First-principles data

| crystal | symmetry | case | method | shortest hydrogen-boron distance [Å] | distance from H to the nearest ideal B lattice site [Å] | H jump distance [Å] |
|---|---|---|---|---|---|---|
| ZrB₂ | P6/mmm, no. 191 | diffusion of interstitial H, at the highest-energy saddle point for 3D diffusion, H coordinated by 2 B | r2SCAN meta-GGA | 1.28 | 1.04 | 1.24 |